Computed values

DFT (PBEsol) run on SiC3 in R3m, neutral C vacancy (VC) (next to 4 C), biaxially strained by -0.75% in the (0001) plane ({111} in cubic notation), cell of 28 atoms, silicon-rich conditions finished: formation energy = 4.79 eV
PET-OMat-S (machine-learned potential) run on VCoSb in F-43m, neutral V vacancy, 24-atom cell, from the pure elements finished: formation energy = -0.18 eV
DFT (PBEsol) run on Ti3Sr2BaO9 in P4/mmm, neutral interstitial O (O_i), pure-element reservoirs, 30-atom supercell (remark: doubtful) finished: formation energy = 4.37 eV
DFT (LDA) run on ordered GeS0.25Se0.5Te0.25 in Pm, neutral Te-on-S antisite (TeS), pure-element reservoirs, 32-atom supercell (remark: doubtful: it includes the strain energy of another functional's geometry) finished: formation energy = 0.59 eV
DFT (PBEsol) run on NiLi2O2 in Immm, neutral O vacancy (VO), pure-element reservoirs, 45-atom supercell finished: formation energy = 3.85 eV
r2SCAN+D3(BJ) run on fluorite-type lanthanum dihydride, neutral La vacancy (VLa), 48-atom simulation cell, H-rich chemical potentials (remark: doubtful: it includes the strain energy of another functional's geometry) finished: formation energy = 1.36 eV
LAK run on ordered Sn0.125Ge0.125Si0.75 in P-42m, neutral Si-on-Ge antisite (SiGe), pure-element reservoirs, 32-atom supercell (remark: doubtful: it includes the strain energy of another functional's geometry) finished: formation energy = -0.10 eV
SevenNet-l3i5 (machine-learned potential) run on sodium gallate in R-3m, neutral H at an interstitial site (H_i), pure-element reservoirs, 28-atom supercell finished: formation energy = 1.63 eV
DFT (r2SCAN) run on fluorite-type CoSi2 in Fm-3m, neutral Co interstitial, 24-atom cell, Si-rich (remark: doubtful: it includes the strain energy of another functional's geometry) finished: formation energy = 1.12 eV
DFT (PBEsol) run on Si2CGe in Pmc2_1, neutral Si vacancy (VSi) (site 2 of 2), pure-element reservoirs, 32-atom supercell (remark: doubtful: it includes the strain energy of another functional's geometry) finished: formation energy = 1.62 eV
r2SCAN+D3(BJ)-ATM run on Ti4ZrHfN6 in P-1, neutral Ti vacancy (VTi) (site 1 of 2), pure-element reservoirs, 24-atom supercell (remark: doubtful: it includes the strain energy of another functional's geometry) finished: formation energy = 3.45 eV
DFT (r2SCAN) run on ordered Hf0.5Ti0.5C in R-3m, neutral C vacancy (VC), pure-element reservoirs, 28-atom supercell finished: formation energy = 1.26 eV
PET-OMat-S (machine-learned potential) run on CoNi3Si8 in Pmmm, neutral C interstitial, 24-atom cell, from the pure elements finished: formation energy = 3.57 eV
SevenNet-l3i5 (machine-learned potential) run on ordered Si0.5Ge0.5 in Pmma, neutral Ge-on-Si antisite (GeSi), 32-atom simulation cell, Ge-rich chemical potentials finished: formation energy = 0.01 eV
MACE-MPA-0 (machine-learned potential) run on HfZr2SiO8 in I-4, neutral Si-on-Zr antisite (8-fold site), 24-atom cell, from the pure elements finished: formation energy = 6.01 eV
PBE+D3(BJ) run on ordered MoSSe0.5Te0.5 in P3m1, neutral Te-on-Mo antisite (TeMo) (next to 6 S), pure-element reservoirs, 24-atom supercell finished: formation energy = 5.14 eV
DFT (r2SCAN) run on NbTi2HfN4 in P-1, neutral Hf-on-Ti antisite (HfTi), pure-element reservoirs, 32-atom supercell (remark: doubtful) finished: formation energy = 0.02 eV
DFT (r2SCAN) run on Ga4In2Sb3As3 in P3m1, neutral interstitial Ga (Ga_i), pure-element reservoirs, 36-atom supercell (remark: doubtful: it includes the strain energy of another functional's geometry) finished: formation energy = 1.56 eV
AM05 run on Al2CuNiPt in P3m1, neutral Pt vacancy (VPt), pure-element reservoirs, 30-atom supercell (remark: doubtful: it includes the strain energy of another functional's geometry) finished: formation energy = 2.51 eV
DFT (PBEsol) run on SnZrBa2O6 in P4/mmm, neutral interstitial Zr (Zr_i), pure-element reservoirs, 30-atom supercell (remark: doubtful) finished: formation energy = 5.82 eV
rSCAN run on Al6TaTi in Cmmm, neutral Al vacancy (VAl) (site 3 of 3), pure-element reservoirs, 32-atom supercell (remark: doubtful: it includes the strain energy of another functional's geometry) finished: formation energy = 2.30 eV
r2SCAN+rVV10 run on ordered WS1.5Se0.5 in P3m1, neutral W vacancy (VW) (next to 6 S), pure-element reservoirs, 24-atom supercell (remark: doubtful: it includes the strain energy of another functional's geometry) finished: formation energy = 6.47 eV
DFT (PBE) run on WMo3N4 in P-3m1, neutral Mo-on-W antisite, 32-atom cell, from the pure elements (remark: doubtful: it includes the strain energy of another functional's geometry) finished: formation energy = -0.62 eV
SCAN run on TiMoC2 in R-3m, neutral Ti-on-Mo antisite, 28-atom cell, from the pure elements (remark: doubtful: it includes the strain energy of another functional's geometry) finished: formation energy = -2.18 eV
SevenNet-0 (machine-learned potential) run on Ga2S2Te in I41md, neutral S vacancy, 30-atom cell, from the pure elements finished: formation energy = 1.89 eV
TPSS run on Sc4AlN5 in C2/m, neutral N vacancy (next to 1 Al and 5 Sc), 30-atom cell, from the pure elements (remark: doubtful: it includes the strain energy of another functional's geometry) finished: formation energy = 3.40 eV
optB88-vdW run on SnSi3Ge4 in P-43m, neutral Sn vacancy, 32-atom cell, from the pure elements (remark: doubtful: it includes the strain energy of another functional's geometry) finished: formation energy = 1.82 eV
r2SCAN+D3(BJ)-ATM run on aluminum nitride, neutral H at an interstitial site (H_i), 36-atom simulation cell, Al-rich chemical potentials finished: formation energy = 2.97 eV
DFT (PBE) run on ordered Ga0.75Al0.25As0.5Sb0.5 in R3m, neutral Sb vacancy (VSb) (next to 4 Ga), pure-element reservoirs, 32-atom supercell finished: formation energy = 2.31 eV
PET-OMat-S (machine-learned potential) run on zinc selenide, neutral Se vacancy (VSe), 32-atom simulation cell, Se-rich chemical potentials finished: formation energy = 3.41 eV
PET-OMat-S+D3(BJ) (machine-learned potential) run on SnTiS3Se in P3m1, neutral Ti-on-Sn antisite (TiSn), referenced to the elemental phases, 24 atoms per supercell, biaxial ε∥ = +1.6% in (0001) finished: formation energy = -2.06 eV
DFT (PBEsol) run on PdCo in R-3m, neutral Pd-on-Co antisite (PdCo), 32-atom simulation cell, Pd-rich chemical potentials finished: formation energy = -0.05 eV